- 2H-MoSe2 (P63/mmc) with a substitutional Cl_Se density of 5.0×10²⁰ cm⁻³ (1.56% of the Se sublattice), bulk vdW solid, neutral dopant array, undoped-host lattice parameters from r2SCAN+rVV10, site point group 3m, SOC off: r2SCAN on r2SCAN+rVV10 geometries (remark: the same calculation in HSE06 missed its lab check; another form is close in energy, and other methods may prefer it) calculated shift in bandgap energy from the undoped to the doped crystal (host-like band edges) -0.049 eV
- silicon (space group Fd-3m) substitutionally doped with beryllium to 7.7×10²⁰ atoms/cm³ (1.56 atomic percent), periodic charge-neutral doping, pristine r2SCAN lattice constants, SOC not included: HSE06 on r2SCAN geometries (remark: this method missed its lab check) calculated shift in bandgap energy from the undoped to the doped crystal (host-like band edges) -0.166 eV